Calculated properties

Q: What does DFT-r2SCAN give for interstitial V in InAlO2 in R-3m?
A: The V(host + one V atom) − V(host) is 31.9 Å^3 and the net cell magnetic moment change ΔM for one added V atom is 1.1 μ_B.